First-principles data

Mn impurity at the bcc-Mo Σ19(116)[11̄0] STGB, replacing molybdenum 2.3 Å from the grain-boundary plane, one solute atom for every 0.61 nm² / r²SCAN (remark: this method missed its lab check) / segregation energy from a substitutional site in bulk Mo (negative if bound): -0.12 eV